Calculated properties

## hexagonal GdPt₂Zn₃ in P6/mmm
r²SCAN results
formation energy: -0.78 eV/atom